Computed values

formula  symmetry  functional  nearest neighbours (Th–F) [Å]  nearest neighbours (Pb–F) [Å]
monoclinic Pb2ThF8  C2/m, no. 12  r²SCAN+rVV10  2.27  2.35